First-principles data

crystal, symmetry, case, functional, "refractive index at 589 nm, if that lies below the direct gap, on HSE06's bands", "birefringence at 589 nm, if that lies below the direct gap, on HSE06's bands"
triclinic Zn2V2O7, No. 2, wavelength: 589, "HSE06 with independent particles, at 589 nm", 2.14, 0.138